At the r2SCAN+rVV10 level, a wurtzite Zn$_{0.67}$Mg$_{0.33}$O(0001) film sandwiched between two Pd(111) electrodes under short-circuit boundary conditions (8 cation layers thick, ordered alloy with zigzag minority-cation chains, fcc Pd strained to match the film, abrupt interfaces, single domain, layers numbered from the interface the polarization points away from) (remark: not checked against measurements) shows a density of states at the Fermi level in cation plane 1 of 0.041 per eV per cation, a density of states at the Fermi level in cation plane 2 of 0.0033 per eV per cation, a density of states at the Fermi level in cation plane 3 of 0.00033 per eV per cation, a density of states at the Fermi level in cation plane 4 of 5.7e-05 per eV per cation, a density of states at the Fermi level in cation plane 5 of 0.00015 per eV per cation and a density of states at the Fermi level in cation plane 6 of 0.0011 per eV per cation.
At the r2SCAN+rVV10 level, a ferroelectric o-phase (Pca21) Hf$_{0.5}$Zr$_{0.5}$O$_{2}$ (001) layer between two grounded Ti-terminated TiN (111) contacts (8 cation planes thick, ordered alloy, rock-salt TiN strained to fit the film, single domain, polarization counted from cubic fluorite, with Al in place of all the outermost cations and 1/2 O removed for each outermost cation at its top interface, polarized away from the top interface, planes counted from the interface that the polarization points away from) (remark: not checked against measurements; the film became distorted at an interface) shows a density of states at the Fermi level in cation plane 1 of 0.014 per eV per cation, a density of states at the Fermi level in cation plane 2 of 0.0060 per eV per cation, a density of states at the Fermi level in cation plane 3 of 0.00075 per eV per cation, a density of states at the Fermi level in cation plane 4 of 0.00010 per eV per cation, a density of states at the Fermi level in cation plane 5 of 0.00055 per eV per cation and a density of states at the Fermi level in cation plane 6 of 0.0087 per eV per cation.
At the r2SCAN+rVV10 level, the TaC/ZnO/TaC stack in short circuit ((0001)-oriented wurtzite film, Ta-terminated (111) electrodes) (8 cation planes thick, rock-salt TaC strained to fit the film, single domain, planes counted from the interface that the polarization points away from) (remark: not checked against measurements; an interface reacted) shows a density of states at the Fermi level in cation plane 1 of 0.072 per eV per cation, a density of states at the Fermi level in cation plane 2 of 0.041 per eV per cation, a density of states at the Fermi level in cation plane 3 of 0.026 per eV per cation, a density of states at the Fermi level in cation plane 4 of 0.014 per eV per cation, a density of states at the Fermi level in cation plane 5 of 0.0068 per eV per cation and a density of states at the Fermi level in cation plane 6 of 0.010 per eV per cation.
According to r2SCAN+rVV10, a wurtzite Al$_{0.67}$Sc$_{0.33}$N(0001) film sandwiched between two Pt(111) electrodes under short-circuit boundary conditions (8 cation planes thick, ordered alloy with zigzag chains of the rarer cation, fcc Pt strained to fit the film, abrupt single-domain model, with Ti in place of the metal of the electrode's first plane at its top interface, polarized away from the top interface, planes counted from the interface that the polarization points away from) (remark: not checked against measurements; an electrode reconstructed) has a density of states at the Fermi level in cation plane 1 of 0.13 per eV per cation, a density of states at the Fermi level in cation plane 2 of 0.011 per eV per cation, a density of states at the Fermi level in cation plane 3 of 0.0015 per eV per cation, a density of states at the Fermi level in cation plane 4 of 0.00015 per eV per cation, a density of states at the Fermi level in cation plane 5 of 0.00023 per eV per cation and a density of states at the Fermi level in cation plane 6 of 0.00056 per eV per cation.
At the r2SCAN+rVV10 level, a zero-bias MIM junction of FE Hf$_{0.5}$Zr$_{0.5}$O$_{2}$(111) (Pca2_1) with Ru(0001) on both sides (6 cation planes thick, ordered alloy, hcp Ru strained to fit the film, abrupt single-domain model, polarization counted from cubic fluorite, with Mg in place of all the outermost cations and 1 O removed for each outermost cation at its top interface, polarized away from the top interface, planes counted from the interface that the polarization points away from) (remark: not checked against measurements) shows a density of states at the Fermi level in cation plane 1 of 0.014 per eV per cation, a density of states at the Fermi level in cation plane 2 of 0.0072 per eV per cation, a density of states at the Fermi level in cation plane 3 of 0.00032 per eV per cation, a density of states at the Fermi level in cation plane 4 of 0.00030 per eV per cation, a density of states at the Fermi level in cation plane 5 of 0.0054 per eV per cation and a density of states at the Fermi level in cation plane 6 of 0.12 per eV per cation.
According to r2SCAN+rVV10, a zero-bias MIM junction of FE Hf$_{0.5}$Zr$_{0.5}$O$_{2}$(001) (Pca2_1) with W(110) on both sides (8-cation-layer film, cation-ordered, strained bcc W electrodes matching the film, abrupt single domain, cubic fluorite taken as zero polarization, P pointing from bottom interface to top, one O added between cation planes 4 and 5 from the bottom, 1 per 79 Å², charge-neutral cell, counting starts at the interface P points away from) (remark: not checked against measurements) has a density of states at the Fermi level in cation plane 1 of 0.10 per eV per cation, a density of states at the Fermi level in cation plane 2 of 0.0052 per eV per cation, a density of states at the Fermi level in cation plane 3 of 0.00028 per eV per cation, a density of states at the Fermi level in cation plane 4 of 2.2e-05 per eV per cation, a density of states at the Fermi level in cation plane 5 of 5.5e-05 per eV per cation and a density of states at the Fermi level in cation plane 6 of 0.00064 per eV per cation.
At the r2SCAN+rVV10 level, the TiN/Al$_{0.67}$Sc$_{0.33}$N/TiN stack in short circuit ((0001)-oriented wurtzite film, Ti-terminated (111) electrodes) (8 cation planes thick, ordered alloy with zigzag chains of the rarer cation, rock-salt TiN strained to fit the film, single domain, with Al in place of the metal of the electrode's first plane at its top interface, polarized away from the top interface, planes counted from the interface that the polarization points away from) (remark: not checked against measurements; the electrode is strained by up to 5.6%; an interface reacted) shows a density of states at the Fermi level in cation plane 1 of 0.021 per eV per cation, a density of states at the Fermi level in cation plane 2 of 0.010 per eV per cation, a density of states at the Fermi level in cation plane 3 of 0.00094 per eV per cation, a density of states at the Fermi level in cation plane 4 of 0.00021 per eV per cation, a density of states at the Fermi level in cation plane 5 of 0.00033 per eV per cation and a density of states at the Fermi level in cation plane 6 of 0.0016 per eV per cation.
At the r2SCAN+rVV10 level, wurtzite Al$_{0.67}$Sc$_{0.33}$N(0001) grown on Pt(111) and capped with Pd(111), under short-circuit conditions (8 cation planes thick, ordered alloy with zigzag chains of the rarer cation, fcc Pt and fcc Pd strained to fit the film, abrupt single-domain model, polarized toward the top interface, planes counted from the interface that the polarization points away from) (remark: not checked against measurements) shows a density of states at the Fermi level in cation plane 1 of 0.020 per eV per cation, a density of states at the Fermi level in cation plane 2 of 0.0029 per eV per cation, a density of states at the Fermi level in cation plane 3 of 0.00036 per eV per cation, a density of states at the Fermi level in cation plane 4 of 9.6e-05 per eV per cation, a density of states at the Fermi level in cation plane 5 of 0.00033 per eV per cation and a density of states at the Fermi level in cation plane 6 of 0.00087 per eV per cation.
According to r2SCAN+rVV10, a shorted capacitor of polar (Pca21) Hf0.5Zr0.5O2 (001) between Ta-ended TaN(111) electrodes (8 cation planes thick, ordered alloy, rock-salt TaN strained to fit the film, abrupt single-domain model, polarization counted from cubic fluorite, with 1 O removed for each outermost cation at its top interface, polarized away from the top interface, planes counted from the interface that the polarization points away from) (remark: not checked against measurements) has a density of states at the Fermi level in cation plane 1 of 0.25 per eV per cation, a density of states at the Fermi level in cation plane 2 of 0.011 per eV per cation, a density of states at the Fermi level in cation plane 3 of 0.00083 per eV per cation, a density of states at the Fermi level in cation plane 4 of 6.2e-05 per eV per cation, a density of states at the Fermi level in cation plane 5 of 5.1e-05 per eV per cation and a density of states at the Fermi level in cation plane 6 of 0.00069 per eV per cation.
At the r2SCAN+rVV10 level, a shorted capacitor of polar (Pca21) ZrO2 (001) between Mo(110) electrodes (8 cation planes thick, bcc Mo strained to fit the film, abrupt single-domain model, polarization counted from cubic fluorite, with 1/2 H added for each outermost cation at its top interface, polarized away from the top interface, planes counted from the interface that the polarization points away from) (remark: not checked against measurements) shows a density of states at the Fermi level in cation plane 1 of 0.083 per eV per cation, a density of states at the Fermi level in cation plane 2 of 0.0056 per eV per cation, a density of states at the Fermi level in cation plane 3 of 0.00027 per eV per cation, a density of states at the Fermi level in cation plane 4 of 2.3e-05 per eV per cation, a density of states at the Fermi level in cation plane 5 of 4.8e-05 per eV per cation and a density of states at the Fermi level in cation plane 6 of 0.00062 per eV per cation.
According to r2SCAN+rVV10, the Re(0001)/w-Zn$_{0.67}$Mg$_{0.33}$O(0001)/Re(0001) junction in short circuit (N = 8 cation planes, ordered zigzag-chain alloy, hcp Re electrodes strained to the film, single domain, planes counted starting at the tail-side interface of P) (remark: not checked against measurements; an interface reacted) has a density of states at the Fermi level in cation plane 1 of 0.028 per eV per cation, a density of states at the Fermi level in cation plane 2 of 0.0036 per eV per cation, a density of states at the Fermi level in cation plane 3 of 0.0012 per eV per cation, a density of states at the Fermi level in cation plane 4 of 0.00042 per eV per cation, a density of states at the Fermi level in cation plane 5 of 0.00028 per eV per cation and a density of states at the Fermi level in cation plane 6 of 0.00095 per eV per cation.
According to r2SCAN+rVV10, a VN(001)/P4mm-KNbO$_{3}$(001)/VN(001) capacitor under short-circuit boundary conditions (17 cation planes thick, ending in KO, rock-salt VN strained to fit the film, started as one domain, polarity named as it started, planes counted from the interface that the polarization points away from) (remark: not checked against measurements; the film split into two opposed domains, so its polarization and field are only means) has a density of states at the Fermi level in cation plane 1 of 0.034 per eV per cation, a density of states at the Fermi level in cation plane 2 of 0.35 per eV per cation, a density of states at the Fermi level in cation plane 3 of 0.0048 per eV per cation, a density of states at the Fermi level in cation plane 4 of 0.52 per eV per cation, a density of states at the Fermi level in cation plane 5 of 0.0069 per eV per cation and a density of states at the Fermi level in cation plane 6 of 0.57 per eV per cation.